TaSbO5 (#13); DFT-HSE06; ΔHf: -2.08 eV per atom
Rb2Si3O7 (#166); DFT-r2SCAN; ΔHf: -2.71 eV per atom
SrBiCuS3 (#62); DFT-r2SCAN; ΔHf: -1.06 eV per atom
LiAlTe2 (I-42d); HSE06+D3; ΔHf: -0.80 eV per atom